{"compound": "tungsten (W)", "space_group": "Pm3̄n", "system": "S interstitial, most favorable position, S 5-fold coordinated by W", "method": "r²SCAN", "lowest of the three local vibrational mode energies of S (host atoms fixed) [meV]": 58, "second-lowest of the three local vibrational mode energies of S (host atoms fixed) [meV]": 58, "highest vibrational mode energy ħω of S (host atoms fixed) [meV]": 62}